Calculated properties

compound; case; method; remark; proportion of the band due to the named motion [%]
SiO2(101) (α-cristobalite, 4.9 single silanols/nm²); "band of the bend of OH bonded to Si (mixed with the Si-O stretch of OH bonded to Si; motion of the slab's own bonds; the higher in wavenumber of 2 such; 4 modes per cell) at the reacting site before the step O-H* + SiPh(OMe)3 → O-SiPh(OMe)2* + MeOH, A_cell = 1.6 nm²"; r2SCAN+rVV10; -; 59
H-terminated Si(100)-(2×1) (one H per dimer atom); band of the antisymmetric deformation of CH3 bonded to C (2 modes per cell) at the reacting site after the step Si-H* + Si(nPr)(OMe)3 → Si-Si(nPr)(OMe)2* + MeOH, A_cell = 1.2 nm²; r2SCAN+rVV10; the product may have lower forms; 80
hydroxylated α-Al2O3(0001) (15.3 bridging OH/nm²); "band of the rock of SiH2 bonded to Cl and O (mixed with the twist of SiH2 bonded to Cl and O; one mode per cell) at the reacting site after the step O-H* + SiH2Cl2 → O-SiH2Cl* + HCl, A_cell = 1.4 nm²"; r2SCAN+rVV10; the product may have lower forms; 47
NH2/NH-terminated β-Si3N4(0001) (6.0 NH2 nm⁻², 6.0 NH nm⁻²); "band of the skeletal bend at C bonded to three C and Hf (mixed with the skeletal bend at CH bonded to two C and Hf; the lower in wavenumber of 2 such; 4 modes per cell) at the reacting site after the step N-H* + Hf(MeCp)2Me(OMe) → N-Hf(MeCp)2(OMe)* + CH4, A_cell = 1.5 nm²"; r2SCAN+rVV10; "the product may have lower forms; less sure, as it couples to atoms that were held"; 35
bare monoclinic HfO2(-111); "band of the umbrella of CH3 bonded to N (mixed with the antisymmetric deformation of CH3 bonded to N; 2 modes per cell) at the reacting site after the step SiMe3(NMe2) → SiMe3* + NMe2*, 1.3 nm² cell"; r2SCAN+rVV10; the product may have lower forms; 59